Simulation summary

the study of doping limits (r2SCAN+rVV10, against HSE06's band edges) run on MgGeAs2 in I-42d, tetragonal finished: depth of the n-type pinning level below the bottom of the conduction band = 0.17 eV, p-type pinning level E_pin − E_VBM = 0.14 eV, larger of the n-type and p-type doping limits = 0.17 eV
the study of doping limits (r2SCAN+rVV10, against HSE06's band edges) run on Ge3TeSe2 in P3m1, trigonal finished: depth of the n-type pinning level below the bottom of the conduction band = 0.59 eV, p-type pinning level E_pin − E_VBM = -0.50 eV
the study of doping limits (r2SCAN, against HSE06's band edges) run on BaNb4O11 in P6322, hexagonal finished: depth of the n-type pinning level below the bottom of the conduction band = 0.48 eV, p-type pinning level E_pin − E_VBM = 2.11 eV
the study of doping limits (r2SCAN, against HSE06's band edges) run on Ga5As3Te3 in Pmm2, orthorhombic finished: depth of the n-type pinning level below the bottom of the conduction band = 0.06 eV, p-type pinning level E_pin − E_VBM = -0.75 eV, larger of the n-type and p-type doping limits = 0.06 eV
the study of doping limits (r2SCAN, against HSE06's band edges) run on Mg2ZnS3 in Cc, monoclinic finished: depth of the n-type pinning level below the bottom of the conduction band = 0.11 eV, p-type pinning level E_pin − E_VBM = 0.29 eV, larger of the n-type and p-type doping limits = 0.29 eV
the study of doping limits (r2SCAN+rVV10, against HSE06's band edges) run on Ga4SnSb2Te in I-42m finished: depth of the n-type pinning level below the bottom of the conduction band = 0.50 eV, p-type pinning level E_pin − E_VBM = 0.08 eV, lower of the n-type and p-type doping limits = 0.08 eV
the study of doping limits (r2SCAN, against HSE06's band edges) run on Ag2CdSnTe4 in I-42m, tetragonal finished: depth of the n-type pinning level below the bottom of the conduction band = 0.051 eV, p-type pinning level E_pin − E_VBM = 0.02 eV
the study of doping limits (r2SCAN, against HSE06's band edges) run on Sr3Si2As4 in C2/c, monoclinic finished: depth of the n-type pinning level below the bottom of the conduction band = -0.589 eV, p-type pinning level E_pin − E_VBM = -0.20 eV